{"formula": "orthorhombic Cl5GdNa2", "sg": "Pnma", "xc": "r²SCAN", "maximum phonon frequency [cm⁻¹]": 274, "mean vibrational frequency [cm⁻¹]": 136, "Θ_D from the first moment of the phonon DOS [K]": 262, "widest gap in the phonon density of states [cm⁻¹]": 0, "zero-point energy [meV atom⁻¹]": 25.4, "specific heat at constant volume at 298 K [J g⁻¹ K⁻¹]": 0.502}
{"formula": "T′-La2CuO4", "sg": "I4/mmm", "expt.": "La2CuO4 (phase not stated): Debye temperature = 385 K (calorimetric, nonsuperconducting)", "xc": "r²SCAN", "maximum phonon frequency [cm⁻¹]": 566, "highest zone-center longitudinal optical phonon frequency [cm⁻¹]": 541, "mean vibrational frequency [cm⁻¹]": 268, "Θ_D from the first moment of the phonon DOS [K]": 515, "widest gap in the phonon density of states [cm⁻¹]": 0, "zero-point energy [meV atom⁻¹]": 49.9}